Crystal & Case & Method & Remark & Maximum force holding the departing fragment back [eV/Å] & Elevation gain of the outgoing fragment where the pull-back force peaks [Å] \\
\hline
reconstruction of clean monoclinic HfO$_{2}$(001) in which 2 Cl were then put in place of O at 5.7 per nm² & recoil ejection of HfCl from the surface, kick along the outward normal to the group HfCl as a whole, which has 2 Hf-O and 3 Hf-Cl bonds to the surface and whose Hf lies 2.26 Å below the highest atom, 1.06 nm² cell at 0 K, one trajectory after a recoil of 10.42 eV, the departing fragment being the kicked atoms with any ligands that hung on them, less any that have broken away & r2SCAN molecular dynamics & may be off, as the trajectory didn't conserve energy well & 7.21 & 1.17 \\